{"formula": "Lu2SiO5", "sg": "P21/c", "case": "(100) surface, ending in O over LuO", "xc": "r2SCAN", "filled surface states above valence top [eV]": 0.33, "empty surface states below conduction bottom [eV]": 0.20, "tensile surface stress averaged over directions [N/m]": 0.6}